Task: estimate the r²SCAN+rVV10 result for AgInSeS in Cc.
Answer: fully quasi-harmonic mean linear thermal expansivity at T = 300 K computed with r2SCAN 3.4 ppm/K, degree of cancellation of the positive thermal expansivity contribution by negative-γ phonon modes at T = 300 K (r2SCAN meta-GGA) 62 %, min. directional CLTE (r2SCAN, 300 K) -3.4 ppm/K, r2SCAN linear thermal expansion coefficient (LTEC) along the direction of maximum expansion at 300 K 8.0 ppm/K and thermal expansion coefficient along the axis of lowest expansion at 300 K from dispersion-corrected r2SCAN -3.4 ppm/K

Q: What does r²SCAN give for cristobalite-type boron arsenate in I-4?
A: The fully quasi-harmonic mean linear thermal expansivity at T = 300 K computed with r2SCAN is 5.3 ppm/K and the degree of cancellation of the positive thermal expansivity contribution by negative-γ phonon modes at T = 300 K (r2SCAN meta-GGA) is 1 %.

Q: What does r²SCAN give for zinc gallate spinel?
A: The fully quasi-harmonic mean linear thermal expansivity at T = 300 K computed with r2SCAN is 6.9 ppm/K and the degree of cancellation of the positive thermal expansivity contribution by negative-γ phonon modes at T = 300 K (r2SCAN meta-GGA) is 0.00 %.

Q: What does r²SCAN give for TbNi6Ge4 in R-3m?
A: The fully quasi-harmonic mean linear thermal expansivity at T = 300 K computed with r2SCAN is 22.1 ppm/K, the degree of cancellation of the positive thermal expansivity contribution by negative-γ phonon modes at T = 300 K (r2SCAN meta-GGA) is 0.00 % and the per-kelvin thermal expansion mismatch stress on a silicon wafer (using the r2SCAN expansivity) is 2.72 MPa/K.

Q: What does r²SCAN give for Ni1 Sn1 in P63/mmc?
A: The fully quasi-harmonic mean linear thermal expansivity at T = 300 K computed with r2SCAN is 12.2 ppm/K and the degree of cancellation of the positive thermal expansivity contribution by negative-γ phonon modes at T = 300 K (r2SCAN meta-GGA) is 0.00 %.

Q: What does r²SCAN+rVV10 give for LiAlSe2 (lithium aluminum selenide) in I-42d?
A: The fully quasi-harmonic mean linear thermal expansivity at T = 300 K computed with r2SCAN is 10.6 ppm/K, the degree of cancellation of the positive thermal expansivity contribution by negative-γ phonon modes at T = 300 K (r2SCAN meta-GGA) is 8 %, the min. directional CLTE (r2SCAN, 300 K) is -7.3 ppm/K, the r2SCAN linear thermal expansion coefficient (LTEC) along the direction of maximum expansion at 300 K is 18.8 ppm/K and the thermal expansion coefficient along the axis of lowest expansion at 300 K from dispersion-corrected r2SCAN is -7.3 ppm/K.

In experiments on GeTe (R3m), the linear thermal expansion coefficient is 23 10⁻⁶/K (298 K).
Q: What does r²SCAN+rVV10 give for α-germanium telluride in R3m?
A: The fully quasi-harmonic mean linear thermal expansivity at T = 300 K computed with r2SCAN is 15.5 ppm/K, the degree of cancellation of the positive thermal expansivity contribution by negative-γ phonon modes at T = 300 K (r2SCAN meta-GGA) is 3 %, the min. directional CLTE (r2SCAN, 300 K) is 8.1 ppm/K and the r2SCAN linear thermal expansion coefficient (LTEC) along the direction of maximum expansion at 300 K is 17.2 ppm/K.

Q: What does r²SCAN give for Al1 Mg2 Sc1 in P4mm?
A: The fully quasi-harmonic mean linear thermal expansivity at T = 300 K computed with r2SCAN is 18.8 ppm/K and the degree of cancellation of the positive thermal expansivity contribution by negative-γ phonon modes at T = 300 K (r2SCAN meta-GGA) is 0.00 %.